Calculated properties

r2SCAN predicts that AgF<sub>12</sub>Hg<sub>6</sub> (R-3, rhombohedral) has a volume per atom of 15.9 Å³ per atom.
r2SCAN+rVV10 predicts that Cu<sub>2</sub>SiTe<sub>4</sub> (I-42m, tetragonal) has a volume per atom of 27.0 Å³ per atom.
r2SCAN predicts that ordered LaNiGa<sub>0.5</sub>Al<sub>0.5</sub> (Pm, monoclinic) has a volume per atom of 19.9 Å³ per atom.
r2SCAN+rVV10 gives BaNa<sub>4</sub>P<sub>2</sub> (R-3m, rhombohedral) a volume per atom of 25.0 Å³ per atom.
r2SCAN predicts that AlRhY (Pnma, orthorhombic) has a volume per atom of 19.1 Å³ per atom.
r2SCAN gives Ni3Pt2Ga2 (C2/m) a volume per atom of 13.0 Å³ per atom.
r2SCAN predicts that AlB<sub>2</sub>Cr<sub>2</sub> (P4/mbm, tetragonal) has a volume per atom of 9.1 Å³ per atom.
r2SCAN predicts that Cs3NaHg2H8 (P-3m1) has a volume per atom of 21.2 Å³ per atom.
r2SCAN gives Al<sub>2</sub>O<sub>6</sub>SiZn (C2/c, monoclinic) a volume per atom of 14.5 Å³ per atom.
r2SCAN+rVV10 predicts that O<sub>5</sub>Te<sub>2</sub>Ti<sub>2</sub>Y<sub>2</sub> (I4/mmm, tetragonal) has a volume per atom of 17.9 Å³ per atom.
r2SCAN predicts that PuRuSb (P-62m) has a volume per atom of 21.2 Å³ per atom.
r2SCAN+rVV10 predicts that RbMgAlCl6 (No. 163) has a volume per atom of 27.4 Å³ per atom.
r2SCAN gives InSn<sub>4</sub>Sr<sub>2</sub>Zn<sub>3</sub> (P-4m2, tetragonal) a volume per atom of 25.8 Å³ per atom.
r2SCAN gives CoHfNiSi<sub>2</sub> (I-4m2, tetragonal) a volume per atom of 13.3 Å³ per atom.
r2SCAN gives Sr2Ca3Mg2 (Cmmm) a volume per atom of 40.4 Å³ per atom.
r2SCAN+U gives CoCuF<sub>6</sub>K<sub>2</sub> (P4/mmm, tetragonal) a volume per atom of 13.2 Å³ per atom.
r2SCAN+rVV10 predicts that plutonium tetrachloride (P2/c, monoclinic) has a volume per atom of 29.9 Å³ per atom.
r2SCAN predicts that B<sub>2</sub>CErRh<sub>2</sub> (I4/mmm, tetragonal) has a volume per atom of 12.1 Å³ per atom.
r2SCAN gives MnNi<sub>2</sub>Y<sub>2</sub> (Immm, orthorhombic) a volume per atom of 18.9 Å³ per atom.
r2SCAN+rVV10 predicts that Br<sub>7</sub>Cs<sub>2</sub>Cu<sub>2</sub>K (I4/mmm, tetragonal) has a volume per atom of 30.2 Å³ per atom.
r2SCAN gives Au<sub>3</sub>Mn (I4/mmm, tetragonal) a volume per atom of 17.0 Å³ per atom.
r2SCAN gives AlHfIr (P-62m, hexagonal) a volume per atom of 17.0 Å³ per atom.
r2SCAN gives In<sub>3</sub>Pd<sub>12</sub>W (P4/mmm, tetragonal) a volume per atom of 15.7 Å³ per atom.
r2SCAN predicts that AgAuPdY (F-43m, cubic) has a volume per atom of 19.4 Å³ per atom.